Computed values

We ran r2SCAN+rVV10 on the interface between Rh(111) and calcite-type MgCO3(10−14) and found that its interfacial separation is 2.29 Å. When a film of FeAl3Si2(001) on BaSnO3(100) is calculated with r2SCAN+rVV10, the shortest interatomic distance across the interface is 1.80 Å and the interface dipole barrier is 1.32 eV. We ran r2SCAN+rVV10 on a film of MnPd(001) on CaS(100) and found that its shortest interatomic distance across the interface is 2.80 Å and its interface dipole barrier is 1.59 eV. When a film of NaI(100) on SrO2(001) is calculated with r2SCAN+rVV10, the work of separation W_sep is 0.282 J/m², the shortest interatomic distance across the interface is 2.52 Å and the interface dipole barrier is 0.335 eV. We ran r2SCAN meta-GGA on tetragonal Hf3Si in P4_2/n, tetragonal and found that its calculated bandgap energy is 0.00 eV. When RuP2(010) grown on WSe2(0001) is calculated with r2SCAN+rVV10 with HSE06 band edges, the valence band offset of the film with respect to the substrate is -0.805 eV and the conduction band offset of the film with respect to the substrate is -1.17 eV. We ran r2SCAN meta-GGA on orthorhombic ScMn2SiC in Cmcm, orthorhombic and found that its D_calc is 5.07 g cm⁻³, its energy relative to the most stable decomposition products is 28 meV per atom, its cohesive energy is 5.00 eV/atom and its total density of states (TDOS) at EF is 0.41 per eV per atom. When a film of NbGa3(112) on SrO(100) is calculated with r2SCAN+rVV10, the shortest interatomic distance across the interface is 2.15 Å and the interface dipole barrier is 3.41 eV. We ran r2SCAN+rVV10 on Fm-3m Rb2S(111) on Fm-3m Rb2Te(111) and found that its work of separation W_sep is 0.199 J/m², its shortest interatomic distance across the interface is 3.35 Å and its interface dipole barrier is -0.561 eV. We ran r2SCAN+rVV10 on a film of CaWO4(001) on In2O3(100) and found that its work of separation W_sep is 1.23 J/m², its shortest interatomic distance across the interface is 2.16 Å and its interface dipole barrier is -0.510 eV. We ran r2SCAN meta-GGA on Ta3P in I-4 and found that its net magnetization is 0.00 Bohr magnetons per atom. When cubic MnTi3N4 in Pm-3m, cubic is calculated with r2SCAN meta-GGA, the D_calc is 5.60 g cm⁻³, the energy relative to the most stable decomposition products is 5 meV per atom, the cohesive energy is 6.16 eV/atom and the total density of states (TDOS) at EF is 0.38 per eV per atom. When a film of SrMoO4(001) on BeSe(110) is calculated with r2SCAN+rVV10, the work of separation W_sep is 0.597 J/m², the shortest interatomic distance across the interface is 1.60 Å and the interface dipole barrier is -1.76 eV. We ran dielectric-dependent PBE0 on amorphous TiO2 on 4H-SiC (remark: a learned potential made the glass) and found that its calculated gate dielectric bandgap is 4.66 eV. We ran r2SCAN with HSE06 band edges on Tb on InAs(110) (remark: this method failed a lab check: a barrier's change between two contacts on one III–V crystal; this method failed a lab check: a barrier's change between two nitrides or other such compounds on Si or Ge; 4f levels left out) and found that its n-type barrier height is -0.578 eV and its p-type barrier height is 0.827 eV. We ran r2SCAN meta-GGA on hexagonal Pa2Si in P6_222, hexagonal and found that its net magnetization is 0.00 Bohr magnetons per atom. When a film of AlF3(10-11) on CsHgF3(100), fit 2 is calculated with r2SCAN+rVV10, the work of separation W_sep is 1.10 J/m², the shortest interatomic distance across the interface is 1.74 Å and the interface dipole barrier is 3.55 eV. When a film of Te4O9(0001) on RbLuS2(10-14) is calculated with r2SCAN+rVV10, the work of separation W_sep is 0.408 J/m², the shortest interatomic distance across the interface is 2.84 Å and the interface dipole barrier is 0.239 eV. When HoRh(110) on CaS(100) is calculated with r2SCAN+rVV10 with HSE06 band edges (remark: this method failed a lab check: a barrier's change between two metals on one substrate; 4f levels left out), the n-type barrier height is 0.227 eV and the p-type barrier height is 3.17 eV. We ran r2SCAN meta-GGA on Ta12Ni11B10 in P-6m2 and found that its atomic volume is 11.7 Å³/atom. We ran r2SCAN+rVV10 with HSE06 band edges on rhombohedral Al2O3(11-23) grown on CdP2(100) and found that its valence band offset of the film with respect to the substrate is -3.03 eV and its conduction band offset of the film with respect to the substrate is 3.04 eV. When a film of NiTe2(0001) on SnO2(100) is calculated with r2SCAN+rVV10, the shortest interatomic distance across the interface is 3.00 Å and the interface dipole barrier is -1.42 eV. When a film of Ge(110) on Si3Ge(112) [diamond structure (110)] is calculated with r2SCAN+rVV10, the work of separation W_sep is 3.09 J/m², the shortest interatomic distance across the interface is 2.39 Å and the interface dipole barrier is 0.159 eV. We ran r2SCAN meta-GGA on trigonal HfTaC in P3m1, trigonal (remark: the magnetic order is undecided) and found that its net magnetization is 0.12 Bohr magnetons per atom.